Calculated properties

We ran harmonic transition-state theory on r²SCAN+rVV10//rev-vdW-DF2 on the reaction HCOOH* → HCO* + OH* on Rh(111) precovered with 1.9 (Cp) per nm² (1.57 nm² cell) (remark: the same calculation in rev-vdW-DF2 missed its lab check on clean surfaces' barriers; any barrier to entering the layer is left out; the slab's lower magnetic state isn't used) and found that its log10 of the reaction probability per collision from the gas (300 °C, if the layer doesn't block it) is 0.0.
When the dissociation of adsorbed N2H4 into adsorbed NH2NH and H on Cl-precovered Ru(0001) (5.9 Cl atoms per nm²) (in-plane cell area 1.02 nm²) is calculated with harmonic transition-state theory on rev-vdW-DF2 (remark: this method missed its lab check on clean surfaces' barriers; any barrier to entering the layer is left out), the log10 of the reaction probability per collision from the gas (300 °C, if the layer doesn't block it) is 0.0.
We ran harmonic transition-state theory on optB88-vdW//rev-vdW-DF2 on the decomposition (CH3)2NNH2* → N(CH3)2* + NH2* at 1.7 PhEt nm⁻² precoverage on Mo(110) (1.75 nm² cell, PhEt: ethylbenzene) (remark: the same calculation in rev-vdW-DF2 missed its lab check on clean surfaces' barriers; the search may have missed a lower arrangement of the layer; any barrier to entering the layer is left out; may be too fast, as any rise to the separated fragments isn't counted) and found that its log10 of the reaction probability per collision from the gas (300 °C, if the layer doesn't block it) is 0.0.